Compound & Symmetry & Case & Method & Remark & Result & measured \\
\hline
WMo$_2$N$_3$ & P$\bar{6}$m2 & - & r2SCAN & - & near-Fermi-level density of states (DOS, window half-width ≈ 0.4 eV) 0.448 states/eV per atom & - \\
Ge$_3$Si$_3$N$_8$ & R$\bar{3}$m & +0.5% biaxial strain in the (0001) plane & PBE & - & electron band mass 0.35 m0 & - \\
CoAuSi$_2$As$_2$ & R3m & - & SevenNet-l3i5 (machine-learned potential) & doubtful: it relaxed to a cell whose proportions differ from the given one's by over 8% & atomic volume 16.4 A^3/atom & - \\
Ni$_2$PAs & P$\bar{6}$m2 & +3% biaxial strain in the (0001) plane & PBEsol & - & lowest optical phonon frequency at Γ (imaginary shown as negative) 73.58 1/cm & - \\
NaIn2 & I4/mmm & - & PW91 & - & E$_{form}$ -0.14 eV atom⁻¹ & - \\
Pt$_4$S$_3$Se$_4$Te & Pm & - & rev-vdW-DF2 & - & atomic volume 21.5 A^3/atom & - \\
Si2GeSn & Pmm2 & +3% biaxial strain in the (001) plane & PET-MAD-S 1.6 (machine-learned potential) & - & atomic volume 24.9 A^3/atom & - \\
AlCl3 & Cmcm & - & PBE & - & computed smallest direct gap 3.104 eV & - \\
MoSeS (molybdenum sulfide selenide) & P$\bar{3}$m1 & +3.6% biaxial strain in the (0001) plane & GLLB-SC & - & computed smallest direct gap 1.372 eV & - \\
CrZrCN & Cm & - & PBE & - & magnetic moment per atom 0.00 Bohr magnetons per atom & - \\
LiGa & Fd$\bar{3}$m & - & PET-OMat-S (machine-learned potential) & - & lowest optical phonon frequency at Γ (imaginary shown as negative) 166.5 1/cm & - \\
Cs$_2$PbCdBr$_6$ & Pmm2 & +2.4% uniaxial strain along [010] & LDA & - & elastic strain energy 2.809 meV atom⁻¹; uniaxial stress (tension positive) 1.114 GPa & - \\
YSc2InN4 & P2/m & +1% uniaxial strain along [001], other dimensions held & PBE & doubtful & one-third of the trace of the high-frequency dielectric tensor 10.19; n$_∞$ (orientational average) 3.192 & - \\
GeSi$_5$ & Imm2 & - & PET-OMat-S (machine-learned potential) & - & compression modulus 83 GPa & - \\
SrSnO$_2$ & P4mm & - & PBE & - & electron band mass 0.39 m0 & - \\
Cd2Sb2Te5 & P-3m1 & - & PET-OMat-S+D3(BJ) (machine-learned potential) & - & Voigt–Reuss–Hill shear modulus 19.90 GPa; VRH Young's modulus 52.09 GPa; single-crystal elastic constant C11 80.20 GPa; single-crystal elastic constant C12 31.28 GPa; single-crystal elastic constant C13 35.34 GPa; single-crystal elastic constant C33 51.89 GPa & - \\
Sb2Te3 & - & sheet & HSE06@PBE & - & computed energy gap 1.03 eV & - \\
β-SrBr2 & Fm-3m & - & GW (G₀W₀@PBE) & - & computed energy gap 6.19 eV & - \\
Pb$_2$AlTaO$_6$ & Fm$\bar{3}$m & - & r²SCAN+rVV10 & - & E$_{form}$ -2.50 eV atom⁻¹ & - \\
ZrFe6Sn6 & P6/mmm & - & PBE & - & maximum local spin moment 2.340 μB & - \\
SnGe$_2$Si$_3$N$_8$ & Pm & -2% uniaxial strain along [001] & PBE & - & longest Ge–X distance (X = first-shell neighbor) 1.888 Å; average transverse strain 0.549 % & - \\
Cu$_2$GaAlO$_4$ & P$\bar{3}$m1 & - & PBEsol & - & atomic volume 10.4 A^3/atom & - \\
Mo2SSe3 & Imm2 & +1% biaxial strain in the (010) plane & r²SCAN+D3(BJ) & - & atomic volume 20.1 A^3/atom & - \\
RhPd & P4/mmm & - & SCAN & - & near-Fermi-level density of states (DOS, window half-width ≈ 0.2 eV) 1.592 states/eV per atom; avg. Fermi velocity v$_F$ 3.885 10⁵ m/s & - \\
CuO (cupric oxide) & P6$_3$/mmc & at 1 GPa & LDA & doubtful: it relaxed to a cell whose proportions differ from the given one's by over 8% & near-Fermi-level density of states (DOS, window half-width ≈ 0.4 eV) 0.946 states/eV per atom & - \\
Mn$_2$SSe & P3m1 & +0.8% biaxial strain in the (10-10) plane & PET-OMat-S (machine-learned potential) & not the ground state & elastic strain energy 0.741 meV atom⁻¹; mean biaxial stress (tension positive) 0.637 GPa & - \\
TaSiC2 & P63mc & - & SevenNet-0 (machine-learned potential) & doubtful: it relaxed to a cell whose proportions differ from the given one's by over 8%; without LO-TO splitting & top zone-centre optical mode 758 1/cm & - \\
Sr2HfFeO6 & Fm-3m & - & SevenNet-l3i5 (machine-learned potential) & - & atomic volume 13.0 A^3/atom & - \\
MoTe$_2$ (molybdenum ditelluride) & - & atomically thin sheet, +1% biaxial strain in its plane & Stillinger-Weber (force field) & - & lowest optical phonon frequency at Γ (imaginary shown as negative) 116.9 1/cm & - \\
delafossite CuInO2 & R-3m & - & PBE & - & calculated density 6.137 g/cm³; average nearest-neighbor distance 1.938 Å; unit-cell edge length a 3.360 Å; unit-cell parameter c 17.47 Å; average distance from the In site to its 6 nearest neighbors 2.213 Å & a = 3.292, c = 17.388 Å (delafossite) \\
InB$_2$Sb$_3$ & P3m1 & - & rev-vdW-DF2 & - & near-Fermi-level density of states (DOS, window half-width ≈ 0.4 eV) 0.365 states/eV per atom & - \\
NbMnCoAl & F$\bar{4}$3m & -0.5% biaxial strain in the (001) plane & LDA & without LO-TO splitting & top zone-centre optical mode 350 1/cm & - \\